{"compound": "rhombohedral CuNiIrBa", "space_group": "R3m", "system": "under biaxial strain of -0.8% in the (0001) plane", "method": "hybrid DFT (HSE06)", "mean atomic volume [Å^3/atom]": 20.6}